{"formula": "HfO2/SiO2 on Si(001) (model 2)", "case": "O atom (bonded to 2 Si at 1.63 to 1.67 Å with an angle of 130°; 3.3 Å from the defect's centre; 1.1 Å into the amorphous SiO2 from the Si/SiO2 interface at the channel's lower face) at a Si dangling bond (backed by three Si) (charge 0; spin moment 1 μB; 0.6 Å into the Si from the Si/SiO2 interface at the channel's lower face) in a stack", "xc": "HSE06", "remark": "one small model of the interface", "ground-state O partial charge from intrinsic atomic orbitals [e]": -0.89}
{"formula": "reaction Mo((CH3)3CN)2(N(CH3)2)2(g) + 2 SiH2I2(g) → MoSi2(s) + (CH3)3CNH2(g) + CH3C(CH2)CH3(g) + 2 CH3NCH2(g) + 1/2 H2(g) + 1/2 N2(g) + 4 HI(g)", "xc": "r²SCAN+rVV10//rev-vdW-DF2", "remark": "this method missed its lab check, putting depositions too far uphill", "ΔE_rxn (electronic) [eV]": 3.58, "ΔG_rxn (200 °C, each gas at 1 bar) [eV]": -0.88, "ΔG_rxn (300 °C, each gas at 1 bar) [eV]": -1.70, "ΔG_rxn (400 °C, each gas at 1 bar) [eV]": -2.52}
{"formula": "amorphous In-Ga-Zn oxide (In:Ga:Zn = 2:2:1)", "case": "Ga atom (bonded to 5 O at 1.86 to 2.13 Å) (the higher in coupling of 2 such), defect-free, quenched sample 5", "xc": "LAK on r²SCAN geometries", "remark": "such values missed their lab check; a learned potential made the glass", "⁷¹Ga quadrupole coupling C_Q (eQV_zz/h) [MHz]": 12.3}
{"formula": "amorphous In-Zn oxide (In:Zn = 1:2)", "case": "Zn atom (bonded to 5 O at 2.00 to 2.12 Å), defect-free, quenched sample 2", "xc": "HSE06 on r²SCAN geometries", "remark": "such values missed their lab check; a learned potential made the glass", "C_Q(⁶⁷Zn) [MHz]": -7.6}
{"formula": "MoP", "sg": "P-6m2", "case": "WC-type structure, in tension along [10-10], other stresses relaxed", "xc": "r2SCAN", "interatomic distance of the most elongated Mo-P neighbor pair at 0% strain in tension [Å]": 2.453, "interatomic distance of the most elongated Mo-P neighbor pair at 1% strain in tension [Å]": 2.461, "interatomic distance of the most elongated Mo-P neighbor pair at 2.5% strain in tension [Å]": 2.472, "interatomic distance of the most elongated Mo-P neighbor pair at 5% strain in tension [Å]": 2.493, "interatomic distance of the most elongated Mo-P neighbor pair at 7.5% strain in tension [Å]": 2.514, "interatomic distance of the most elongated Mo-P neighbor pair at 10% strain in tension [Å]": 2.537}
{"formula": "free-standing 2H-WSe2 ML with Re at one W site and an H atom adsorbed beside it", "xc": "rev-vdW-DF2", "remark": "the same atoms are lower as another defect; such values missed their lab check", "ε(2+/1+) − Ev [eV]": -0.32, "Ec − ε(2+/1+) [eV]": 1.92, "ε(+2/+1) − E_vac [eV]": -5.63, "ε(1+/0) − Ev [eV]": 0.10, "Ec − ε(1+/0) [eV]": 1.50, "ε(+1/0) − E_vac [eV]": -5.22}
{"formula": "α-cristobalite SiO2(101) with 4.9 single Si-OH groups per nm²", "case": "reaction O-Hf(OMe)3* + H2O + H2O → O-Hf(OH)(OMe)2* + MeOH + H2O (co-reactant's ligand exchange; following O-H* + Hf(OMe)4 → O-Hf(OMe)3* + MeOH; the grafted Hf is bonded to one O and one OH of the surface), 1.63 nm² slab cell", "xc": "HSE06-D3(BJ)//r²SCAN+rVV10", "remark": "r2SCAN+rVV10 missed its lab check on barriers; a lower path may exist", "ΔE‡ (from the adsorbed state) [eV]": 0.58, "transition state energy with respect to the isolated reactants [eV]": -1.11, "reverse reaction barrier relative to the adsorbed product state [eV]": 0.24, "energetic span δE, max(Ej − Ei) with state j after state i, desorption included [eV]": 1.72}
{"formula": "defect complex of an oxygen vacancy and an added fluorine atom near the a-Al2O3/a-InGaZn4O7 heterointerface", "case": "at a depth of 1.9 Å in amorphous Al2O3 from interface 1", "xc": "HSE06", "remark": "one site in one model", "M_tot (spin) for charge state +1 [μ_B]": 0.00, "F–Al bond length, the shortest bond of the F atom, in charge state +1 [Å]": 1.836, "IAO charge of the F atom, charge state +1 [e]": -0.51}
{"formula": "orthorhombic LaNi5P3", "sg": "No. 63", "case": "r2SCAN-relaxed structure, a < c < b", "xc": "HSE06", "ballistic conductance per unit area across the (111) plane [×10¹⁵ S/m²]": 0.455}
{"formula": "Mo(NH)Cl5 adsorbed on the Mo/N-terminated (001) surface of β-Mo2N", "xc": "RPBE//rev-vdW-DF2", "remark": "the same calculation in rev-vdW-DF2 missed its lab check; some starts fell apart, so it may be short-lived", "ΔEf [Mo(s), HCl(g), NH3(g), H2(g) reference] [eV]": -3.15}
{"formula": "FeSi-type RuSi", "sg": "P213", "case": "Cl on Si's site", "xc": "DD-RSH-CAM", "closest chlorine–ruthenium distance, charge state +1 [Å]": 2.26, "off-center displacement of Cl (charge state +1) [Å]": 0.21, "closest chlorine–ruthenium distance, charge state 0 [Å]": 2.25, "off-center displacement of Cl (charge state 0) [Å]": 0.24}
{"formula": "bare Cu(111)", "case": "ordered monolayer of the phosphonic acid C11H25O3P (R-PO(OH)2 → RPO3H* + ½ H2, R = undecyl), 4.55 molecules per nm², 1 per cell", "xc": "optB88-vdW on rev-vdW-DF2 geometries", "remark": "this kind of calculation missed its lab check; such changes were mostly too negative; noisy by about 0.05 eV", "coating-induced work function change [eV]": -0.98}
{"formula": "diamond-cubic Ge", "sg": "No. 227", "case": "interstitial O, at the measured lattice, charge 0, atom: Ge with 1 O at 1.79 Å and 3 Ge at 2.42 to 2.43 Å, 1.8 Å from the defect", "xc": "r2SCAN", "ground-state q_Bader(Ge) [e]": 0.57, "change in Ge Bader charge relative to the perfect crystal [e]": 0.57}
{"formula": "gaseous ZnClI", "case": "name: chloroiodozinc", "xc": "ωB97M-V//ωB97X-D3(BJ)", "cation relaxation energy (E_relaxed − E_neutral geometry) [eV]": -0.11, "ΔE for anion relaxation from the neutral equilibrium structure [eV]": -0.94}
{"formula": "monoclinic (P21/c) Hf0.5Zr0.5O2 with Ca on 3.12% of the cation sites and compensating vacancies on 1.56% of the O sites", "case": "clamped to the polar phase's (001) plane at -3% biaxial strain, in its own lowest orientation, one quasi-random Zr16Hf15CaO63 cell", "xc": "r2SCAN", "remark": "not checked against measurements", "energy relative to the polar orthorhombic Pca2_1 film [meV per formula unit]": -36.2}
{"formula": "isolated Ni⁰–Lu⁰ atom pair", "case": "most stable electronic state found, E = 0 for the dissociated atoms", "xc": "scalar-relativistic r²SCAN", "remark": "not checked against measurements", "pair interaction energy at an interatomic distance of 0.3 Å [eV]": 10822.0, "pair interaction energy at an interatomic distance of 0.35 Å [eV]": 7144.8, "pair interaction energy at an interatomic distance of 0.4 Å [eV]": 4802.5, "pair interaction energy at an interatomic distance of 0.45 Å [eV]": 3327.3, "pair interaction energy at an interatomic distance of 0.5 Å [eV]": 2371.7, "pair interaction energy at an interatomic distance of 0.6 Å [eV]": 1267.6}
{"formula": "dissociation of gaseous WCl4(NH2) into WCl4 and NH2", "xc": "PBE0-D3(BJ)//ωB97X-D3(BJ)", "remark": "not checked against measurements", "bond cleavage energy at 0 K [eV]": 3.09}
{"formula": "beta-Si3N4", "sg": "P63/m", "case": "interstitial O", "xc": "r²SCAN with HSE06 band edges", "remark": "a lower state may be missing", "q_min (lowest stable charge state) [e]": -2}
{"formula": "adsorbed Ti(CH3CH(CH3)O)(NH) on the nitrogen/titanium-terminated (100) surface of TiN", "xc": "rev-vdW-DF2", "remark": "this method missed its lab check", "energy of formation from Ti(s), CH4(g), H2O(g), NH3(g) and H2(g) [eV]": -0.08}
{"formula": "the gas-phase reaction Mo(O)Me4 → Mo(O)Me3 + Me", "xc": "r²SCAN-D4//PBE0-D3(BJ)", "reaction enthalpy for bond cleavage at 298 K [kJ/mol]": 130.3}
{"formula": "the aqueous cleavage of the Si-N bond of SiF3-N(SiH3)2 (a cluster model of silicon nitride) by H2PO4⁻", "case": "3 further explicit waters, etchant at 1 mol/L, an alternative to the lowest path found, associative path", "xc": "ωB97M-V/C-PCM//B3LYP-D4", "remark": "this method missed its lab check; ωB97M-V's Si-N barriers are far below those from measured etch rates", "effective activation Gibbs energy at 25 °C (maximum rise above the lowest preceding minimum, reactants included) [kJ/mol]": 50.9}
{"formula": "lone B ad-atom on Ru(0001)", "xc": "PBEsol", "remark": "the same calculation in r2SCAN+rVV10 missed its lab check on barriers", "lowest hopping diffusion barrier [eV]": 0.518}
{"formula": "extrinsic stacking fault on (1 1 1) with displacement vector 1/6[1 1 -2] on each of two planes in fcc Ir", "xc": "r2SCAN", "area-normalised excess volume [Å]": 0.01, "nearest-neighbor Ir-Ir distance (shortest) [Å]": 2.71}
{"formula": "isolated Xe⁰–Pt⁰ atom pair", "case": "spin treatment: unrestricted, state: lowest found", "xc": "scalar-relativistic r²SCAN", "remark": "spin-contaminated, so the true ground state's may differ", "Nα − Nβ at R = 0.7 Å": 0.00}